| Formula | System | Theory | Remark | Binding energy (positive if bound) relative to interstitial F 4.9 Å into the amorphous Al2O3 (Fermi level at the VBM of In0.5Ga0.5As) [eV] | Binding energy (positive if bound) relative to interstitial F 4.9 Å into the amorphous Al2O3 (Fermi level at mid-gap of In0.5Ga0.5As) [eV] | Binding energy (positive if bound) relative to interstitial F 4.9 Å into the amorphous Al2O3 (Fermi level at the CBM of In0.5Ga0.5As) [eV] |
|---|---|---|---|---|---|---|
| O vacancy with added F near the Al₂O₃/As-terminated In₀.₅Ga₀.₅As(001) interface | 5.2 Å into the amorphous Al2O3 from interface 1, the upper As-terminated (001) face of In0.5Ga0.5As against Al2O3 | hybrid DFT (HSE06) | one site in one model; a lower structure may be missing; not checked against measurements | 1.68 | 1.68 | 1.68 |